First-principles data

[GW (G0W0@r2SCAN)] Na2PtH6 [Fm-3m]: calculated band-gap energy = 6.0 eV